{"formula": "Sc2InN3", "sg": "P-3m1, #164", "case": "(10-10) biaxial strain, ε = +2%", "xc": "LDA", "harmonic mean of the directional hole effective masses [m0]": 0.415}
{"formula": "In3Al3PAs5", "sg": "Cm", "case": "-4.5% uniaxial strain along [001], other dimensions held", "xc": "GGA-PBEsol", "harmonic mean of the directional hole effective masses [m0]": 0.162, "energy relative to the unstrained structure [meV atom⁻¹]": 19.74, "uniaxial stress σ (positive in tension) [GPa]": -5.781}
{"formula": "ScGaBiAlO6", "sg": "R3, #146", "xc": "r²SCAN", "remark": "without LO-TO splitting", "ω_max(Γ) [cm^-1]": 709}
{"formula": "rock-salt MgS", "sg": "Fm-3m", "xc": "r²SCAN", "orientationally averaged electronic relative permittivity ε_r,∞": 4.899, "lab value": "electronic permittivity = 5.11 (rock-salt)"}
{"formula": "RbYMo2O6", "sg": "P4/mmm, #123", "xc": "PET-OMat-S (machine-learned potential)", "polycrystalline shear modulus in the Voigt-Reuss-Hill approximation [GPa]": 53.88, "Hill Young's modulus E_H [GPa]": 144.9, "elastic modulus C11 [GPa]": 200.7, "elastic modulus C12 [GPa]": 158.0, "elastic modulus C13 [GPa]": 82.19, "elastic modulus C33 [GPa]": 360.3}
{"formula": "WZrS4", "case": "ultrathin sheet, +1% in-plane uniaxial strain perpendicular to the shortest lattice vector", "xc": "GFN1-xTB (tight binding)", "energy relative to the unstrained structure [meV atom⁻¹]": 0.447, "2D uniaxial stress σ (positive in tension) [N/m]": 0.601}
{"formula": "BaFe2SnO6", "sg": "P4/mmm, #123", "xc": "GGA-PBEsol", "magnetization M [Bohr magnetons per atom]": 0.63}
{"formula": "LiCa2LaTi4O12", "sg": "I4/mmm, #139", "xc": "LDA", "remark": "without LO-TO splitting", "ω_max(Γ) [cm^-1]": 898}
{"formula": "CsNaF2", "sg": "R-3m, #166", "xc": "GGA-PBE", "crystal density [g/cm³]": 4.002, "avg. NN distance r_NN [angstrom]": 2.631, "a [angstrom]": 3.806, "unit-cell parameter c [angstrom]": 19.24, "mean bond length between the Na site and its 6 nearest neighbours [angstrom]": 2.526}
{"formula": "alpha-diniobium carbide", "sg": "Pnma, #62", "case": "under uniaxial strain of -1.6% in the [010] direction", "xc": "vdW-DF-cx", "V/N [Å3/atom]": 13.8}
{"formula": "Ta2NbCN2", "sg": "P-6m2", "xc": "PET-OMat-S (machine-learned potential)", "remark": "without LO-TO splitting", "ω_max(Γ) [cm^-1]": 656}
{"formula": "HfSnS2Se2", "sg": "Pm, #6", "xc": "HSE", "computed band gap E_g [eV]": 0.00}
{"formula": "CoPdSi2", "sg": "P21, #4", "case": "(100) biaxial strain, ε = +3%", "xc": "GGA-PBEsol", "V/N [Å3/atom]": 12.5}
{"formula": "Cd2TeSe", "sg": "P-4m2, #115", "xc": "bond-order (force field)", "remark": "without LO-TO splitting", "ω_max(Γ) [cm^-1]": 218}
{"formula": "Co2PdNi", "sg": "P21/m, #11", "xc": "EAM (force field)", "V/N [Å3/atom]": 12.2}
{"formula": "Ru3Co3Al2", "sg": "P-6m2, #187", "xc": "SevenNet-l3i5 (machine-learned potential)", "frequency of the lowest Γ-point optical mode (negative values denote imaginary frequencies) [cm^-1]": 41.80}
{"formula": "boron antimonide", "case": "ultrathin sheet", "xc": "LDA", "IP [eV]": 4.70}
{"formula": "Cd4Hg2SeS5", "sg": "P3m1, #156", "case": "(11-20) biaxial strain, ε = +3%", "xc": "GGA-PBE", "computed band gap E_g [eV]": 0.00}
{"formula": "In2AlAs3", "sg": "I-4m2, #119", "xc": "r²SCAN", "remark": "without LO-TO splitting", "ω_max(Γ) [cm^-1]": 350}
{"formula": "A15 Ti3Ir", "case": "ε_biax = -3% in the (111) plane, all other strains zero", "xc": "r²SCAN", "avg. NN distance r_NN [angstrom]": 2.511, "smallest first-neighbour distance of titanium [angstrom]": 2.452, "maximum first-shell bond length around titanium [angstrom]": 3.043}
{"formula": "Mg3CTe", "sg": "Pm-3m, #221", "case": "ε_biax = +1.6% in the (001) plane, all other strains zero", "xc": "GGA-PBEsol", "remark": "doubtful", "ε_s": 31.2}
{"formula": "MgHfO3", "sg": "R32", "xc": "GGA-PBEsol", "frequency of the lowest Γ-point optical mode (negative values denote imaginary frequencies) [cm^-1]": 147.0, "orientationally averaged electronic relative permittivity ε_r,∞": 4.006, "isotropically averaged refractive index n(λ → ∞)": 2.002, "signed birefringence (n_ε − n_ω)": 0.040}
{"formula": "SnPtS4", "sg": "P3m1, #156", "xc": "r²SCAN+D3(BJ)", "m_e* [m0]": 0.53}
{"formula": "TiZn2", "sg": "Fd-3m, #227", "xc": "LDA", "magnetization M [Bohr magnetons per atom]": 0.26}